crystal, space group, system, theory, remark, result
lanthanum gallium selenide La3GaSe6, Cmc2_1, -, DFT-r2SCAN, -, magnetization M 0.00 Bohr magnetons per atom
Ag2SnTe2Se, Cmc2_1, -, r²SCANh, -, atomic volume 31.5 Å3/atom
scandium oxyorthosilicate, C2/c, (100) slab, "band alignment (HSE06, as a correction to r²SCAN)", about 0.4 eV more on a face of like energy, "HSE06 hole injection barrier from InP 2.10 eV; lower of the electron and hole barriers from InP (HSE06, most stable facet) 2.10 eV"
zirconium tantalum carbide Zr3Ta2C5, R-3m, -, DFT-r2SCAN, -, volumetric mass density 9.47 g/cm³; decomposition energy ΔE_d (compound minus competing phases) 6 meV atom⁻¹; cohesive energy E_c 8.02 eV per atom; density of states at the Fermi level 0.24 per eV per atom
beryllium tin phosphide BeSnP2, I-42d, -, DFT-HSE06, -, calculated E_g^dir 1.74 eV; calculated band gap including spin-orbit coupling 1.60 eV; volumetric mass density 4.00 g/cm³; decomposition energy ΔE_d (compound minus competing phases) 14 meV atom⁻¹
titanium vanadium oxide Ti2VO4, C2/m, "neutral vanadium monovacancy (v_V), V-rich conditions", r²SCAN+U, -, E_f 1.22 eV
nickel palladium germanide NiPdGe2, Pmc2_1, (110) slab, DFT-r2SCAN, -, r2SCAN-calculated adsorption energy E_ads for H2O -0.33 eV; r2SCAN-calculated adsorption energy E_ads for NH3 -0.68 eV; ΔE_ad(H2O) − ΔE_ad(NH3) from DFT with r²SCAN 0.354 eV
hafnium aluminum nitride Hf3Al2N, P4_132, -, DFT-r2SCAN, -, bulk modulus B_0 159 GPa
L12 Pt3Zn, Pm-3m, -, r²SCAN with the RPA's correction, -, RPA-corrected mean E_vac for a set of vacancies 1.59 eV
lanthanum pentaphosphide, P2_1/m, -, "the study of doping limits (r²SCAN, against HSE06's band edges)", -, E_C − E_F at the n-type doping limit -0.67 eV; p-type Fermi-level pinning energy above the valence-band maximum -0.76 eV; doping limit (lesser of n-type and p-type) -0.76 eV
intermetallic Mg5Ag3, I4/mcm, -, DFT-r2SCAN, -, atomic volume 19.3 Å3/atom
scandium chromium germanide ScCrGe2, Pbam, neutral Sc monovacancy (V_Sc), DFT-r2SCAN, -, ΔM_tot per vacancy 0.00 Bohr magnetons
praseodymium terbium silicide Pr2Tb3Si4, Pnma, -, DFT-r2SCAN, 4f moments left out, magnetization M 0.15 Bohr magnetons per atom
Tl2MgCl8, C2/m, -, r²SCAN+rVV10, -, atomic volume 26.3 Å3/atom
lanthanum copper germanide LaCuGe2, Cmcm, -, r²SCAN+rVV10, -, rigidity modulus 50 GPa; E-modulus 126 GPa
La2CoMn6Rh7O24, R-3, -, DFT-HSE06, -, calculated band gap E_g 2.34 eV
NaLaMgTeO6, P2_1/m, -, r²SCAN+rVV10, -, atomic volume 12.0 Å3/atom
Ga2SiTe, I-42d, Cl interstitial (Cl_i), r²SCAN+rVV10, "may include the filling of a band, with the framework broken", binding energy for single-Cl insertion -0.86 eV
magnesium zirconium oxide MgZr2O5, Cmcm, -, DFT-HSE06, -, calculated E_g^dir 6.16 eV
intermetallic La4Rh3Au, Pmm2, (001) slab, DFT-r2SCAN, -, E_surf 0.76 J/m²
calcium zinc oxysulfide, P6_3mc, -, r²SCAN+rVV10, -, atomic volume 17.1 Å3/atom
LaVN3, P1, (001) surface, DFT-r2SCAN, may be polar, E_surf 1.18 J/m²
γ-lithium thiophosphate, -, -, r²SCAN+rVV10, -, bulk modulus B_0 36 GPa
intermetallic NaLi2In6, Immm, O interstitial (O_i), DFT-r2SCAN, -, binding energy for single-O insertion 2.88 eV; ΔV_rel(O_i) 6.8 Å^3; net cell magnetic moment change ΔM for one added O atom 0.00 Bohr magnetons